First-principles data

crystal  symmetry  method  result
monoclinic Ag2SeS3  Cc, no. 9  r2SCAN meta-GGA  Bader partial charge averaged over Ag sites 0.45 e; Bader partial charge averaged over Se sites 0.61 e; Bader partial charge averaged over S sites -0.51 e
YMg2Au3  P-3m1  r2SCAN meta-GGA  nearest-neighbour Mg–Au distance 2.74 Å; nearest-neighbour Y–Au distance 2.96 Å